First-principles data

LiSiB (space group P63mc) was studied in HSE06 hybrid DFT, where its calculated energy gap equals 1.3 eV. Within HSE06 hybrid DFT, Al7 F48 Mn1 Sc8 (space group P-1) is found to have a calculated energy gap of 3.7 eV. Al1 Cu1 S1 Te1 (space group Cc) was studied in HSE06+D3, where its calculated energy gap equals 2.5 eV. Ag7 Ga8 O16 Tl1 (space group P1) was studied in DD-r²SCANH with spin-orbit coupling, where its calculated energy gap equals 2.8 eV.